Simulation summary

clean (111) surface of rhodium, surface Rh atom (bonded to 9 Rh, and to O of the adsorbate; level with the adsorbate-free surface's top heavy atom; one of 3 alike) beside intact adsorbed OH, surface concentration Γ = 1.01 nm⁻² by PBEsol ΔSCF on r2SCAN+rVV10 geometries => Rh 3d5/2 binding energy (referenced to the Fermi level, calibrated to one measured line) 306.91 eV, ΔE_B(Rh 3d5/2) relative to the substrate line -0.31 eV